We ran DFT-PBEsol on a single Mo adatom at a close-packed step, with Ge in every second site of its edge, of Mo(110) (remark: the same calculation in r2SCAN+rVV10 missed its lab check on barriers; the adatom is metastable, as it's lower once it enters or rearranges the surface; the added element's arrangement is assumed) and found that its diffusion barrier for hops on the terrace above the step is 0.608 eV, its energy barrier for hops parallel to the step, at its lower edge is 0.671 eV, its barrier for adatom descent by rolling over the step edge, from the upper-edge site is 1.921 eV, its excess energy of the hop-down transition state over the terrace-hop transition state is 2.082 eV, its step-down diffusion barrier via atomic exchange, relative to the upper-edge site is 0.352 eV and its saddle-point energy for step descent by exchange relative to the terrace-diffusion saddle point is 0.513 eV.
When a single Ir adatom at an A step (with a square microfacet), with Ru in every second site of its edge, of Ir(111) is calculated with r²SCAN+rVV10 (remark: this method missed its lab check on barriers; the slab's magnetism may be an artefact; the added element's arrangement is assumed), the diffusion barrier for hops on the terrace above the step is 0.409 eV, the energy barrier for hops parallel to the step, at its lower edge is 1.280 eV, the barrier for adatom descent by rolling over the step edge, from the upper-edge site is 0.510 eV, the excess energy of the hop-down transition state over the terrace-hop transition state is -0.198 eV, the step-down diffusion barrier via atomic exchange, relative to the upper-edge site is 0.186 eV and the saddle-point energy for step descent by exchange relative to the terrace-diffusion saddle point is -0.522 eV.
When an adsorbed Mn monomer at a type-B step (triangular microfacet) on Cu(111) is calculated with r²SCAN+rVV10 (remark: this method missed its lab check on barriers), the diffusion barrier for hops on the terrace above the step is 0.028 eV, the energy barrier for hops parallel to the step, at its lower edge is 0.208 eV, the barrier for adatom descent by rolling over the step edge, from the upper-edge site is 0.529 eV, the excess energy of the hop-down transition state over the terrace-hop transition state is 0.520 eV, the step-down diffusion barrier via atomic exchange, relative to the upper-edge site is 0.202 eV and the saddle-point energy for step descent by exchange relative to the terrace-diffusion saddle point is 0.193 eV.
We ran RPBE on an isolated Mo adatom at the A-type step (square microfacet) of Co(0001) (remark: the same calculation in r2SCAN+rVV10 missed its lab check on barriers; functionals disagree on its spin) and found that its diffusion barrier for hops on the terrace above the step is 0.299 eV, its energy barrier for hops parallel to the step, at its lower edge is 0.522 eV, its excess energy of the hop-down transition state over the terrace-hop transition state is 0.680 eV, its step-down diffusion barrier via atomic exchange, relative to the upper-edge site is 0.139 eV and its saddle-point energy for step descent by exchange relative to the terrace-diffusion saddle point is 0.072 eV.
We ran DFT-PBEsol on a single Ru adatom at a close-packed step of Rh(100) (remark: the same calculation in r2SCAN+rVV10 missed its lab check on barriers; functionals disagree on its spin) and found that its diffusion barrier for hops on the terrace above the step is 1.156 eV, its energy barrier for hops parallel to the step, at its lower edge is 0.942 eV, its barrier for adatom descent by rolling over the step edge, from the upper-edge site is 1.598 eV, its excess energy of the hop-down transition state over the terrace-hop transition state is 0.600 eV, its step-down diffusion barrier via atomic exchange, relative to the upper-edge site is 0.877 eV and its saddle-point energy for step descent by exchange relative to the terrace-diffusion saddle point is -0.121 eV.
When a single Ru adatom at a B step (with a triangular microfacet), with Cu in every third site of its edge, of Ru(0001) is calculated with DFT-PBEsol (remark: the same calculation in r2SCAN+rVV10 missed its lab check on barriers; functionals disagree on its spin; the added element's arrangement is assumed), the diffusion barrier for hops on the terrace above the step is 0.789 eV, the energy barrier for hops parallel to the step, at its lower edge is 0.950 eV, the barrier for adatom descent by rolling over the step edge, from the upper-edge site is 0.819 eV, the excess energy of the hop-down transition state over the terrace-hop transition state is 0.297 eV, the step-down diffusion barrier via atomic exchange, relative to the upper-edge site is 0.318 eV and the saddle-point energy for step descent by exchange relative to the terrace-diffusion saddle point is -0.204 eV.
When a lone Ag adatom at a B-type step edge on the Ag(111) surface is calculated with DFT-PBEsol (remark: the same calculation in r2SCAN+rVV10 missed its lab check on barriers), the diffusion barrier for hops on the terrace above the step is 0.068 eV, the energy barrier for hops parallel to the step, at its lower edge is 0.341 eV, the barrier for adatom descent by rolling over the step edge, from the upper-edge site is 0.382 eV, the excess energy of the hop-down transition state over the terrace-hop transition state is 0.307 eV, the step-down diffusion barrier via atomic exchange, relative to the upper-edge site is 0.226 eV and the saddle-point energy for step descent by exchange relative to the terrace-diffusion saddle point is 0.151 eV.
We ran r²SCAN+rVV10 on an Ir monomer at a close-packed step on Ta(110) (remark: this method missed its lab check on barriers; the program warned about an electronic state; the slab's magnetism may be an artefact) and found that its diffusion barrier for hops on the terrace above the step is 0.790 eV, its barrier for adatom descent by rolling over the step edge, from the upper-edge site is 1.870 eV, its excess energy of the hop-down transition state over the terrace-hop transition state is 1.133 eV, its step-down diffusion barrier via atomic exchange, relative to the upper-edge site is 0.755 eV and its saddle-point energy for step descent by exchange relative to the terrace-diffusion saddle point is 0.018 eV.
We ran r²SCAN+rVV10 on an adsorbed Co monomer at a type-B step (triangular microfacet) on Pt(111) (remark: this method missed its lab check on barriers; the slab's magnetism may be an artefact) and found that its diffusion barrier for hops on the terrace above the step is 0.208 eV, its energy barrier for hops parallel to the step, at its lower edge is 0.358 eV, its barrier for adatom descent by rolling over the step edge, from the upper-edge site is 0.500 eV, its excess energy of the hop-down transition state over the terrace-hop transition state is 0.372 eV, its step-down diffusion barrier via atomic exchange, relative to the upper-edge site is 0.435 eV and its saddle-point energy for step descent by exchange relative to the terrace-diffusion saddle point is 0.307 eV.